First-principles data

r2SCAN+rVV10 run on W(110) on AlF3(11−20) (rhombohedral trifluoride structure) (remark: this method failed a lab check: a work of adhesion's change between two substrates) finished: work of interfacial separation per unit area = 0.64 J m⁻², work of adhesion (lesser of the work of separation and twice the metal surface energy) = 0.64 J m⁻², Young–Dupré contact angle = 147 deg
r2SCAN+rVV10 run on CuZn(110) on MoB(110) (α-MoB type) finished: work of interfacial separation per unit area = 3.09 J m⁻², work of adhesion (lesser of the work of separation and twice the metal surface energy) = 3.09 J m⁻², Young–Dupré contact angle = 24 deg, vertical distance across the interface = 1.52 angstrom
r2SCAN+rVV10 run on cubic CdSe(110)/ZrCoBi(110) finished: interface separation energy = 1.66 J m⁻², shortest interatomic distance across the interface = 2.40 angstrom, interfacial dipole = 0.48 eV
r2SCAN+rVV10 run on CuS(0001)/Ir(100) finished: interface separation energy = 2.95 J m⁻², shortest interatomic distance across the interface = 2.26 angstrom, ΔΦ (film relative to the substrate) = -1.94 eV
r2SCAN+rVV10 run on Pm-3m TiRu(111) on Fm-3m Ag(111) finished: interface separation energy = 2.85 J m⁻², shortest interatomic distance across the interface = 2.57 angstrom, ΔΦ (film relative to the substrate) = -0.22 eV
r2SCAN+rVV10 run on In(101) on NaTaO₃(001) (orthorhombic perovskite type) (remark: this method failed a lab check: a work of adhesion's change between two substrates) finished: work of interfacial separation per unit area = 0.59 J m⁻², work of adhesion (lesser of the work of separation and twice the metal surface energy) = 0.59 J m⁻², Young–Dupré contact angle = 82 deg
r2SCAN+rVV10 run on F-43m BeTe(100) on I4/mmm Ba2ZrS4(001) finished: interface separation energy = 0.82 J m⁻², shortest interatomic distance across the interface = 2.00 angstrom, interfacial dipole = 2.72 eV
r2SCAN+rVV10 run on Ta(100)/PbS(100) (remark: this method failed a lab check: work of separation) finished: interface separation energy = 2.62 J m⁻²
r2SCAN+rVV10 run on CdTe(110)/MnF₂(100) finished: interface separation energy = 0.49 J m⁻², shortest interatomic distance across the interface = 2.33 angstrom, interfacial dipole = -0.32 eV
r2SCAN+rVV10 run on Pd₃S(110)/TiW(110) [bcc (110)] finished: interface separation energy = 4.33 J m⁻², shortest interatomic distance across the interface = 2.31 angstrom, ΔΦ (film relative to the substrate) = 0.85 eV
r2SCAN+rVV10 run on R-3m RbTbSe2(0001) on P63/mmc BN(0001) finished: interface separation energy = 0.18 J m⁻², shortest interatomic distance across the interface = 3.34 angstrom, interfacial dipole = -0.03 eV
r2SCAN+rVV10 run on Cu₃Au(111) on Al-terminated Ti₂AlN(0001) (211 MAX type) (remark: this method failed its lab check) finished: work of interfacial separation per unit area = 3.09 J m⁻², work of adhesion (lesser of the work of separation and twice the metal surface energy) = 3.09 J m⁻², Young–Dupré contact angle = 26 deg
r2SCAN+rVV10 run on I-4 Zr3Te(100) on I4/mcm TlInSe2(211) (remark: this method failed a lab check: work of separation) finished: interface separation energy = 1.97 J m⁻²
r2SCAN+rVV10 run on NiTiO₃(0001)/InAs(111)A finished: interface separation energy = 1.14 J m⁻², shortest interatomic distance across the interface = 2.26 angstrom, interfacial dipole = -0.65 eV
r2SCAN+rVV10 run on AuSn₄(001)/Al₄C₃(0001) (remark: this method failed a lab check: work of separation) finished: interface separation energy = 0.65 J m⁻²
r2SCAN+rVV10 run on LaGa₂(10-12)/Ge(100) (remark: this method failed a lab check: work of separation) finished: interface separation energy = 2.21 J m⁻²